Computed values

added helium atom in amorphous Ta2N, mean over cells, most stable site half filled in equilibrium with ideal He gas by RPBE on rescaled r2SCAN geometries (remark: not checked against measurements; a cell of the glass isn't fully settled; a most stable site has a host atom moved to another place, and a lower one may have been missed; a learned potential made the glass) → decimal logarithm of the gas-phase pressure in bar at 25 °C 29.7, decimal logarithm of the gas-phase pressure in bar at 100 °C 24.9, decimal logarithm of the gas-phase pressure in bar at 400 °C 16.5
added hydrogen atom in amorphous Ti47N33O20, mean of per-cell values, equilibrium occupation probability of 0.5 for the minimum-energy site, ideal gaseous H2 by DFT-r2SCAN (remark: not checked against measurements; a learned potential made the glass) → decimal logarithm of the gas-phase pressure in bar at 25 °C -10.6, decimal logarithm of the gas-phase pressure in bar at 100 °C -7.1, decimal logarithm of the gas-phase pressure in bar at 400 °C -0.8
added helium atom in amorphous WN, mean over cells, most stable site half filled in equilibrium with ideal He gas by DFT-r2SCAN (remark: not checked against measurements; a learned potential made the glass) → decimal logarithm of the gas-phase pressure in bar at 25 °C 19.4, decimal logarithm of the gas-phase pressure in bar at 100 °C 16.7, decimal logarithm of the gas-phase pressure in bar at 400 °C 11.9
added sulfur atom in amorphous W2N, cell average, θ = 1/2 at the most stable site, in equilibrium with ideal-gas triplet S2 by PBEsol on rescaled r2SCAN geometries (remark: not checked against measurements; a site's energy may be too low, if the glass itself settled; a cell of the glass isn't fully settled; a most stable site has a host atom moved to another place, and a lower one may have been missed; the glass itself settled at a site, which makes this unsure; a learned potential made the glass) → decimal logarithm of the gas-phase pressure in bar at 25 °C -60.1, decimal logarithm of the gas-phase pressure in bar at 100 °C -45.9, decimal logarithm of the gas-phase pressure in bar at 400 °C -20.9
added oxygen atom in amorphous Ni50Ta50, cell average, θ = 1/2 at the most stable site, in equilibrium with ideal-gas triplet O2 by RPBE on rescaled r2SCAN geometries (remark: not checked against measurements; the glass itself settled at a site, which makes this unsure; a most stable site has a host atom moved to another place, and a lower one may have been missed; a learned potential made the glass) → decimal logarithm of the gas-phase pressure in bar at 25 °C -100.8, decimal logarithm of the gas-phase pressure in bar at 100 °C -78.6, decimal logarithm of the gas-phase pressure in bar at 400 °C -39.4
added nitrogen atom in amorphous Mo2C, mean of per-cell values, equilibrium occupation probability of 0.5 for the minimum-energy site, ideal gaseous N2 by DFT-r2SCAN (remark: not checked against measurements; a most stable site has a host atom moved to another place, and a lower one may have been missed; a cell of the glass isn't fully settled; a learned potential made the glass) → decimal logarithm of the gas-phase pressure in bar at 25 °C -31.9, decimal logarithm of the gas-phase pressure in bar at 100 °C -23.6, decimal logarithm of the gas-phase pressure in bar at 400 °C -9.1